Calculated properties

With SCAN, we obtain for Hg substituting for Cd (site 2 of 2) in MgCd2S3 (P63mc) (1 in 12) (remark: doubtful: it includes the strain energy of another functional's geometry) a substitution energy of 1.25 eV. Calculations on the PdNiSi(10-10) surface (P-62m) (15.8 Å thick layer) with DFT (PBEsol) yield a computed band gap of 0.00 eV. Calculations on CoPdNi (I4mm) with MACE-MPA-0 (machine-learned potential) yield a bulk modulus of 186 GPa. With rSCAN, we obtain for a (111)-oriented surface of cubic diamond (C) (12.3 Å layer with hydrogen surface passivation) an ionization energy of 3.64 eV.